Calculated properties

| crystal | symmetry | case | theory | remark | result | lab value |
|---|---|---|---|---|---|---|
| BiAgK₂ | No. 63 | - | revTPSS | - | mh* (harmonic average over directions) 1.209 mₑ | - |
| NbCl₄ (niobium(IV) chloride) | No. 12 | - | LDA | doubtful: it includes the strain energy of another functional's geometry | enthalpy of formation -1.52 eV/atom | formation enthalpy = -694.5 kJ/mol (298 K) |
| α-elemental chromium | - | substitutional vanadium dopant, dopant: V, 12.5% | PBE | doubtful | density of states N(E) averaged over approximately EF ± 0.4 eV 0.659 states/eV per atom | - |
| α-tin(II) oxide | No. 129 | - | MS2 | - | density of states N(E) averaged over approximately EF ± 0.2 eV 0.056 states/eV per atom | - |
| SnNbBa₂O₆ | No. 123 | neutral oxygen vacancy (next to 1 Nb and 1 Sn), 30-atom supercell, elemental reference states | PBE | - | ΔEf 4.40 eV | - |
| (110)-oriented inverse Heusler AlCoMn₂ surface | - | t_film = 6.0 Å | PBEsol | doubtful | mean nearest-neighbour distance 2.382 angstrom; slab thickness d between the centres of the outermost atoms 4.453 angstrom; shortest nearest-neighbor distance 2.274 angstrom | - |
| Te (tellurium) | No. 65 | (100) surface, t_film = 9.0 Å | optB88-vdW | - | workfunction 5.07 eV | Te (amorphous): work function = 4.95 eV |
| Na₃H₆VO₇ | No. 146 | neutral oxygen vacancy (4-fold site), supercell size: 34 atoms | AM05 | - | theoretical widest gap in the density of states around EF 3.029 eV; theoretical electronic gap between occupied and empty levels 0.877 eV | - |
| alpha-CsSnI3 | Pm-3m | - | r2SCAN | - | theoretical band-gap energy 0.51 eV | - |
| Ga₂B₂N₂SbAs | No. 6 | - | LDA | - | density of states N(E) averaged over approximately EF ± 0.4 eV 0.065 states/eV per atom | - |
| PtSnS₂Se₂ | No. 156 | vanadium-for-tin substitution, 1 out of 4 | PBE+D3(BJ) | doubtful: the moment doesn't fit the electron count, so bands are partly filled on this k-mesh | total spin magnetic moment of the cell 0.561 μB; largest on-site spin moment 0.573 μB | - |
| (110)-oriented Ti₂AlKO₆ surface | No. 38 | t_film = 4.3 Å | MACE-MPA-0 (machine-learned potential) | - | specific surface energy 0.54 J m⁻² | - |